Calculated properties

Task: estimate the r2SCAN ΔSCF result for H in an interstitial position in cubic Sc2O3 in No. 206 (charge +1, atom: O with 1 H at 1.00 Å, 4 Sc at 2.20 to 2.43 Å and 1 O at 2.56 Å, 1.0 Å from the defect) (remark: such values missed their lab check).
Answer: change in oxygen 1s binding energy from its perfect-crystal value 2.38 eV, O 1s initial-state CLS vs. defect-free bulk 1.71 eV and ΔE_B(O 1s) due to final-state effects (vs. the pristine host) 0.67 eV